{"compound": "4H-SiC", "space_group": "P63mc", "system": "Mg on Si's site next to S on C's site, 4H polytype, charge +1, spin 1/2, on the quasi-cubic site of C and the quasi-cubic site of Si, about C1 symmetry, nucleus: Si with 4 C at 1.85 to 1.90 Å, 1.85 Å from the atom with the most spin", "method": "PBEsol on HSE06 geometries", "Voronoi spin population of the atom [electrons]": 0.005}
{"compound": "monoclinic ZrO₂", "system": "vacant O site complexed with a Nb-for-Zr substitution, charge -1, spin 1, on the O site with 4 Zr at a mean 2.21 Å, about C1 symmetry, nucleus: Zr with 7 O at 2.05 to 2.29 Å, 3.43 Å from the atom with the most spin", "method": "DD-PBE0 on HSE06 geometries", "Voronoi spin population of the atom [electrons]": 0.011}
{"compound": "Si", "system": "Na interstitial complexed with Pt on a lattice site, charge 0, spin 1/2, about C1 symmetry, nucleus: Si with 1 Pt at 2.33 Å and 3 Si at 2.33 to 2.38 Å, 2.33 Å from the atom with the most spin", "method": "DD-PBE0 on HSE06 geometries", "remark": "the ground state is unsure", "Voronoi spin population of the atom [electrons]": 0.134}
{"compound": "monoclinic HfO₂", "system": "W-for-Hf substitution complexed with a Si-for-Hf substitution, charge +1, spin 1/2, about C1 symmetry, nucleus: Hf with 7 O at 2.06 to 2.28 Å, 3.43 Å from the atom with the most spin", "method": "r2SCAN on HSE06 geometries", "Voronoi spin population of the atom [electrons]": 0.007}
{"compound": "hexagonal La2O3", "space_group": "P-3m1", "system": "Zr on La's site, charge 0, spin 1/2, about Cs symmetry, nucleus: La with 7 O at 2.34 to 2.77 Å, 6.4 Å from the atom with the most spin, mean of 2 alike", "method": "PBEsol on HSE06 geometries", "remark": "this charge is never the stable one", "Voronoi spin population of the atom [electrons]": 0.005}
{"compound": "rutile SnO2", "space_group": "P42/mnm", "system": "Hg on Sn's site, charge -1, spin 1/2, about C2h symmetry, nucleus: Sn with 6 O at 2.03 to 2.08 Å, 3.72 Å from the atom with the most spin, mean of 2 alike", "method": "HSE06", "Voronoi spin population of the atom [electrons]": 0.000, "PAW-sphere s spin population of the atom [electrons]": -0.001, "atomic d spin population ρ_d (PAW sphere) [electrons]": 0.002, "f-electron spin density integrated over the atomic PAW sphere [electrons]": 0.001}
{"compound": "zinc-blende InP", "space_group": "F-43m", "system": "Se on P's site next to a vacancy of In, charge -1, spin 1/2, about Cs symmetry, nucleus: Se with 3 In at 2.64 to 2.66 Å, part of the defect, 4.17 Å from the atom with the most spin", "method": "HSE06", "Voronoi spin population of the atom [electrons]": 0.004, "N_p↑ − N_p↓ in the atom's PAW sphere [electrons]": 0.002}
{"compound": "HfSiO₄", "space_group": "I4₁/amd", "system": "Si on the Hf site complexed with a B-for-Si substitution, charge -2, spin 1/2, about Cs symmetry, nucleus: Si with 3 O at 1.75 to 1.80 Å, part of the defect and with the most spin", "method": "PBEsol on HSE06 geometries", "Voronoi spin population of the atom [electrons]": 0.569}